DFT results

Task: estimate the LDA result for Ni1 S3 Sr1 (P6₃/mmc, No. 194) (remark: doubtful: it includes the strain energy of another functional's geometry).
Answer: formation energy -0.99 eV per atom